## the first transition state in the aqueous cleavage of the Si-O bond of Si(OH)2-O in the ring Si(OH)2O(SiH2O)4 (a cluster model of SiO2) by OH⁻, 3 further explicit waters, etchant at 1 mol/L, associative path; at this point: Si-O forms and H transfer
B3LYP-D4/C-PCM results
Si-O distance (bond to the leaving group): 1.644 Å
magnitude of the imaginary frequency: 197 cm-1
Si-O distance (forming bond): 2.381 Å
angle between the forming bond and the bond to the leaving group: 85 degrees

## CH3C(CH2)CH2 adsorbed on Ru(10-11)
r²SCAN+rVV10//rev-vdW-DF2 results
remark: the same calculation in rev-vdW-DF2 missed its lab check
formation energy (against CH4(g) and H2(g)): 1.85 eV

## Ni adatom on Al-terminated D513 Ni2Al3(0001), lowest-energy termination, no surface reconstruction
r²SCAN + transition-state theory with r²SCAN vibrations results
remark: this method missed its lab check on pure metals' adatoms; this ideal face wouldn't be stable in equilibrium
log10 of the defect's own diffusion coefficient in cm²/s at 300 °C: -15.9
log10 of the surface mass-transport diffusivity δD in cm³/s at 100 °C (stoichiometric crystal): -41.6
log10 of the surface mass-transport diffusivity δD in cm³/s at 300 °C (stoichiometric crystal): -30.4
log10 of the surface mass-transport diffusivity δD in cm³/s at 400 °C (stoichiometric crystal): -27.3

## amorphous InGaZnO_x (In/Ga/Zn molar ratio 1/1/2), Ga atom (bonded to 4 O; 3.30 Å from the defect) at interstitial H (charge -1; as a hydroxyl; nearest metals Zn at 2.5 Å, In at 2.6 Å, Zn at 2.6 Å, Zn at 2.9 Å and Zn at 3.0 Å)
DFT-r2SCAN results
remark: such values missed their lab check; a learned potential made the glass; it may ionize in a larger cell; metals trap two of the electrons, and in HSE06 such forms are almost never as stable as charge +1; includes a lasting rearrangement of the glass
quadrupole coupling C_Q of ⁷¹Ga: 8.5 MHz
field-gradient asymmetry η: 0.56

## a-InGaZnO$_{4}$ cooled at a rate of 3 × 10¹² K/s, 96 O atoms, undefected host, quenched structure no. 3
DFT-r2SCAN results
remark: not checked against measurements; a learned potential made the glass
mean initial-state O 1s binding-energy shift (of the 6 bonded to 2 Ga and 1 Zn, relative to the mean of all): 0.04 eV
mean initial-state O 1s binding-energy shift (of the 3 bonded to 2 Ga and 2 Zn, relative to the mean of all): 0.02 eV
mean initial-state O 1s binding-energy shift (of the 5 bonded to 2 In and 1 Ga, relative to the mean of all): -0.18 eV
mean initial-state O 1s binding-energy shift (of the 3 bonded to 2 In and 2 Ga, relative to the mean of all): 0.16 eV
mean initial-state O 1s binding-energy shift (of the 9 bonded to 2 In, 1 Ga and 1 Zn, relative to the mean of all): 0.16 eV
mean initial-state O 1s binding-energy shift (of the 5 bonded to 2 In and 1 Zn, relative to the mean of all): -0.30 eV

## wurtzite AlN with 33.3% La on the cation sublattice, (0001) film, equibiaxial strain +2%, one SQS realization (Al$_{32}$La$_{16}$N$_{48}$), single polarization domain
DFT-r2SCAN results
remark: not checked against measurements
piezoelectric constant e33: 1.26 C/m²
piezoelectric constant e31: -0.68 C/m²
piezoelectric constant e15: -0.63 C/m²
piezoelectric constant e31,f of a clamped film: -1.22 C/m²

## Gd-doped, O-deficient tetragonal ZrO$_{2}$ (P42/nmc) with Gd on 6.25% of cation sites and compensating vacancies on 1.56% of O sites, polar-phase (001) in-plane lattice, ε$_{∥}$ = 0%, this phase in its lowest-energy epitaxial orientation, single quasirandom Zr$_{30}$Gd$_{2}$O$_{63}$ supercell
r²SCAN+rVV10 results
volume per cation site: 34.23 Å³
mean in-plane stress (positive if tensile): 2.1 GPa

## wurtzite CoO(0001) with 5.7 bridging OH per nm² (a model of cobalt's native oxide), reaction C5H7O2* + H2 → Hacac + H* at a full inhibitor layer of acetylacetone (enol) (bound by Hacac + OH* → C5H7O2* + H2O; 2.8 per nm²), 1.40 nm² cell, gas at 10 Pa
transition-state theory on rev-vdW-DF2//r²SCAN+rVV10 results
remark: r2SCAN+rVV10 missed its lab check on layers' densities and losses; a higher saddle may lie on the way; this method nearly closes the oxide's gap
log10 of the net rate per site in s⁻¹, ignoring competing reactions (150 °C): -10.0
log10 of the net rate per site in s⁻¹, ignoring competing reactions (250 °C): -7.4
log10 of the net rate per site in s⁻¹, ignoring competing reactions (350 °C): -5.7
log10 of the net rate per site in s⁻¹, ignoring competing reactions (450 °C): -4.5

## GaAs, complex of an As vacancy defect and a Cu substitutional on Ga, minimum-energy configuration at every charge state
DFT-r2SCAN results
relaxation volume (charge -1, Fermi level at the valence band top): -15.4 Å³
relaxation volume (charge -1, Fermi level at the conduction band bottom): -33.2 Å³
slope of the formation energy with tensile biaxial strain in the (001) plane (charge -1, Fermi level at the valence band top, minimum over orientations): 52 meV/%
slope of the formation energy with tensile biaxial strain in the (001) plane (charge -1, Fermi level at the valence band top, maximum over orientations): 135 meV/%
slope of the formation energy with tensile strain under uniaxial stress along [110] (charge -1, Fermi level at the valence band top, minimum over orientations): 14 meV/%
slope of the formation energy with tensile strain under uniaxial stress along [110] (charge -1, Fermi level at the valence band top, maximum over orientations): 108 meV/%

## non-crystalline Al$_{2}$O$_{3}$ layer over a non-crystalline InGaZnO$_{4}$ underlayer, O atom (bonded to 4 Al at 1.85 to 1.98 Å; 4.0 Å from the defect's centre; 1.1 Å into the amorphous Al2O3 from the interface) at an O vacancy (charge +2; 5.1 Å into the amorphous Al2O3 from the interface) in a stack
PBEsol ΔSCF on HSE06 geometries results
remark: atoms' shifts narrowly missed their lab check; one small model of the interface; includes a wider rearrangement of the stack
final-state (screening) part of the O 1s shift (relative to the same atom without the defect): 0.07 eV

## Cl atom transfer from adsorbed SiClF$_{3}$ to the Si-terminated C54-TiSi$_{2}$(111) surface, leaving SiF$_{3}$*
RPBE//rev-vdW-DF2 results
remark: not checked against measurements
reaction energy (each species adsorbed separately): -0.12 eV

## water attack on cluster-modeled SiO$_{2}$ (SiF$_{3}$-OSi(OSiH$_{3}$)$_{3}$) with Si-O bond rupture in aqueous solution, in neat water with 3 additional explicit waters, associative route
ωB97M-V/C-PCM//B3LYP-D4 results
remark: this method missed its lab check
Gibbs energy of the reactant complex relative to the separated reactants (25 °C): 16.5 kJ/mol
Gibbs energy of the first transition state relative to the separated reactants (Si-O forms, 25 °C): 29.8 kJ/mol
Gibbs energy of the first intermediate relative to the separated reactants (adduct, 25 °C): 6.0 kJ/mol
Gibbs energy of the second transition state relative to the separated reactants (H transfer, 25 °C): 14.5 kJ/mol
Gibbs energy of the second intermediate relative to the separated reactants (adduct, 25 °C): 13.8 kJ/mol
Gibbs energy of the third transition state relative to the separated reactants (H transfer, 25 °C): 31.2 kJ/mol

## freestanding (101)-oriented HfO$_{2}$ thin film 4 cation layers thick, cut from the ferroelectric orthorhombic Pca2_1 phase, c as the polar axis, 1×2 slab, 1 O²⁻ removed from the negative side and placed on the positive side in each 73 Å² cell
r²SCAN+rVV10 results
remark: not checked against measurements; it may have no barrier to the lower form; only metastable
mean bond length of O bound to 2 cations (at the polarization's negative face): 2.01 Å
mean Bader charge of O bound to 2 cations (at the polarization's negative face): -1.26 e
mean bond length of O bound to 3 cations (at the polarization's negative face): 2.12 Å
mean Bader charge of O bound to 3 cations (at the polarization's negative face): -1.30 e

## single C atom inserted into amorphous Ta$_{4}$N$_{5}$, in one cell, at the highest saddle of the easiest endless path, with nearby atoms N 1.50, Ta 2.02, Ta 2.06, Ta 2.37 Å away, without zero-point energy
DFT-r2SCAN results
remark: not checked against measurements; for H in metallic glasses such barriers are mostly above the measured ones; a learned potential made the glass
activation energy of permeation (per atom, from diamond): 3.57 eV
activation energy of diffusion: 3.40 eV

## c-In$_{2}$O$_{3}$, Fe substitutional on In, S6-symmetric In site, charge +2, 3 unpaired electrons, no free-carrier scattering, 1e20 defects/cm³, 300 K, relaxation-time approximation
PBEsol (partly with r²SCAN force constants) + T-matrix and Boltzmann transport results
remark: the same calculation in r2SCAN missed its lab check on dopants that give free carriers; the defect's scattering is probably a little low; leaves out scattering by the defect's spin or reorientation; the change in the bonds probably reaches beyond the atoms calculated
phonon frequency (below which 50% of the heat is carried): 1.3 THz
phonon mean free path (below which 50% of the heat is carried): 130 nm

## clean Si(001)-2×1, strained by +3.0% in its plane, reaction PH3(g) → PH2* + H* (dissociative adsorption) at the two atoms of one dimer (bare Si and bare Si), 2.51 nm² cell
r²SCAN+rVV10 results
zero-point correction to the activation barrier (from the adsorbed state): -0.10 eV
zero-point correction to the transition-state energy (relative to the separated reactants): 0.00 eV
zero-point correction to the adsorption energy before reaction: 0.10 eV
zero-point correction to the reaction energy (from the separated reactants to the product): 0.06 eV